In experiments on C (diamond, Fd-3m), the band gap is 5.45 eV (298 K).
Task: estimate the HSE03 result for lonsdaleite (C) (P63/mmc).
Answer: calculated widest gap near the Fermi level 4.159 eV and calculated gap between filled and empty levels 4.159 eV

Task: estimate the PBE result for the monoclinic Ga2O3(100) surface (slab thickness = 17.9 Å).
Answer: ionization energy 7.02 eV

As measured, Sn (I41/amd) has a mean surface energy of 0.69 J/m².
Task: estimate the PBEsol result for the (110) surface of β-Sn (I41/amd) (10.3 Å film).
Answer: surface energy 0.66 J/m2

Q: What does revPBE give for α-MnS (remark: not the ground state)?
A: The calculated band gap is 0.00 eV.

Task: estimate the PBEsol result for a thin film exposing the (10-11) face of BaCd2Sb2 (around 7 Å in thickness, indices relative to the ordered structure's axes, outermost Ba exchanged for Eu).
Answer: net magnetic moment 1.40 μB/atom

Q: What does PET-OMat-S (machine-learned potential) give for neutral platinum on the nickel site (Pt(Ni)) (next to 4 Fe and 8 Ni) in FePtNi6 (P4/mmm) (relative to the pure elements, supercell of 32 atoms)?
A: The formation energy is -0.24 eV.

As measured, NaCl (Fm-3m) has a formation enthalpy of -97.69 kcal/mol.
Task: estimate the PET-OMat-S (machine-learned potential) result for NaCl.
Answer: formation energy -1.96 eV/atom

Task: estimate the LDA result for a scandium atom occupying an yttrium lattice site (Sc(Y)) in YCI (C2/m) (with 25% scandium).
Answer: density of states within about 0.4 eV of the Fermi level 0.267 states/eV per atom

Task: estimate the PBE+D4 result for a neutral Na vacancy (next to 1 Br and 5 Cl) in Na6Cl5Br (C2/m) (36-atom cell, from the pure elements) (remark: doubtful: it includes the strain energy of another functional's geometry).
Answer: formation energy 4.80 eV

Task: estimate the HSE06 result for the ScAlO3(100) surface (C2/m) (slab thickness = 12.5 Å).
Answer: ionization energy 7.59 eV

Task: estimate the AM05 result for Mn3CuAu2Sn2 (Amm2).
Answer: calculated band gap 0.00 eV

Task: estimate the PBEsol result for a thin film exposing the (001) face of W (≈14 Å thick, W → Mo substitution at the outermost W sites).
Answer: density of states within about 0.2 eV of the Fermi level 0.678 states/eV per atom

Task: estimate the PBEsol result for a zirconium atom occupying a tantalum lattice site (Zr(Ta)) in TaNbO5 (P2/m) (sublattice concentration 1/4).
Answer: substitution energy 0.76 eV

Q: What does revPBE give for the C54 TiSi2(010) surface (slab thickness = 10.3 Å) (remark: doubtful: it includes the strain energy of another functional's geometry)?
A: The surface energy is 1.76 J/m2.

In experiments on GaSb (F-43m), the formation enthalpy is -41.8 kJ/mol, or -0.217 eV/atom (298 K).
Q: What does LDA give for GaSb (I-4m2) (remark: doubtful: it includes the strain energy of another functional's geometry)?
A: The formation energy is 0.03 eV/atom.

Q: What does PBEsol give for β-NiAl?
A: The density of states within about 0.2 eV of the Fermi level is 0.411 states/eV per atom and the mean Fermi velocity is 7.405 10⁵ m/s.

Task: estimate the LDA result for Ge8SSe7 (Pm).
Answer: calculated widest gap near the Fermi level 0.658 eV and calculated gap between filled and empty levels 0.658 eV

Task: estimate the HSE06@PBE result for Cd6S5Se (Cm).
Answer: calculated widest gap near the Fermi level 1.926 eV and calculated gap between filled and empty levels 1.926 eV

Task: estimate the PBE+D3(BJ) result for a free-standing 2D crystal of ZrSn2S6 (C2/m) (1 monolayer).
Answer: mean electron effective mass 0.65 m_e

Q: What does Stillinger-Weber (force field) give for Zn2Hg2S2TeSe (Pm)?
A: The energy of mixing from ZnHgSSe and ZnHgSTe in the P3m1 structure is 1.617 meV/atom.

Task: estimate the PBE result for the α-CdSO4(100) surface (slab thickness = 13.0 Å).
Answer: ionization energy 7.61 eV

Task: estimate the PBE0@PBE result for a sheet of Hf3Se5S (P31m) (1 layer).
Answer: ionization energy 6.47 eV

Task: estimate the LDA result for a free-standing 2D crystal of TiPI (P3m1) (N = 3 layers).
Answer: cleavage energy 0.45 J/m2

Q: What does r2SCAN give for the (001) surface of MnP-type NiSi (Pnma) (11.2 Å film)?
A: The surface energy is 2.04 J/m2.

Task: estimate the PBE result for the Sr2LaTaAs4(100) surface (C2/m) (slab thickness = 14.3 Å).
Answer: work function 1.78 eV

Task: estimate the PBE result for the Ti(10-10) surface (P6/mmm) (slab thickness = 14.5 Å).
Answer: density of states within about 0.2 eV of the Fermi level 1.216 states/eV per atom

Task: estimate the PET-OMAD-S (machine-learned potential) result for Ti3VCN (Imm2).
Answer: lowest optical phonon at the zone centre (negative if imaginary) 206.9 cm⁻¹

Q: What does revTPSS give for Pb substituting for Al in GaAlO3 (R-3) (1 in 8) (remark: doubtful: it includes the strain energy of another functional's geometry)?
A: The substitution energy is 8.08 eV.

Q: What does PBEsol give for the Co2NiSi6(11-20) surface (P-3m1) (slab thickness = 7.5 Å)?
A: The mean distance to the nearest neighbour is 2.289 Å, the distance between the film's outermost nuclei is 5.798 Å and the shortest distance between two atoms is 2.258 Å.

Task: estimate the LDA result for a neutral Ru vacancy in ThCr2Si2-type BaRu2As2 (I4/mmm) (25-atom cell, from the pure elements) (remark: doubtful: it includes the strain energy of another functional's geometry).
Answer: formation energy 1.05 eV

Q: What does PBE give for a free-standing 2D crystal of WSSe (R3m) (N = 3 layers) (remark: doubtful)?
A: The electron affinity is 5.44 eV.

Task: estimate the LDA result for ordered Sn0.375Ge0.625 (P-43m).
Answer: volume 25.9 Å³/atom